First-principles data

| Compound | Space group | Case | Theory | Remark | Result |
|---|---|---|---|---|---|
| ordered NaMg0.5Cd0.5 | P6_3/mmc | - | PBEsol | - | electronic DOS in a window of about ±0.2 eV centered on the Fermi energy 0.506 states/eV per atom |
| ordered ReS0.5Se1.5 | P3m1 | constrained to the W2SSe3 lattice | r2SCAN+rVV10 | - | electronic DOS in a window of about ±0.2 eV centered on the Fermi energy 0.812 states/eV per atom |
| PbSi3CGe3 | R3m | at 6 GPa | PBEsol | - | electronic DOS in a window of about ±0.2 eV centered on the Fermi energy 0.244 states/eV per atom |
| ZrN | P63/mmc | -0.5% uniaxial strain along [0001] | PBEsol | - | electronic DOS in a window of about ±0.2 eV centered on the Fermi energy 0.257 states/eV per atom |
| AuAlO2 | R-3m | - | PBEsol | doubtful | electronic DOS in a window of about ±0.2 eV centered on the Fermi energy 0.062 states/eV per atom |
| ordered Hf0.2Zr0.8N | Immm | - | LDA (VWN) | - | electronic DOS in a window of about ±0.2 eV centered on the Fermi energy 0.317 states/eV per atom |
| MoReS4 | Cm | - | optB88-vdW | - | electronic DOS in a window of about ±0.2 eV centered on the Fermi energy 0.515 states/eV per atom |
| Sn2CGe | R3m | -0.5% biaxial strain parallel to (10-10) | LDA | - | electronic DOS in a window of about ±0.2 eV centered on the Fermi energy 0.164 states/eV per atom; average Fermi velocity 4.348 10⁵ m/s; energy difference ΔE with respect to the unstrained lattice 0.456 meV per atom; average in-plane normal stress (+ tensile, − compressive) -0.711 GPa |
| CaAg3 | I4/mmm | - | PBE | - | electronic DOS in a window of about ±0.2 eV centered on the Fermi energy 0.423 states/eV per atom; average Fermi velocity 7.766 10⁵ m/s |
| Ru3Ga4 | C2/m | - | revPBE | - | electronic DOS in a window of about ±0.2 eV centered on the Fermi energy 0.748 states/eV per atom |
| TiHfSi | P6_3/mmc | +1.2% biaxial strain parallel to (0001) | PBEsol | doubtful | electronic DOS in a window of about ±0.2 eV centered on the Fermi energy 0.369 states/eV per atom |
| Co3Mn2S2 | R-3m | - | PBE | - | electronic DOS in a window of about ±0.2 eV centered on the Fermi energy 0.802 states/eV per atom; spin polarization P close to the Fermi level 58.70 %; maximum atom-resolved spin moment 3.545 Bohr magnetons |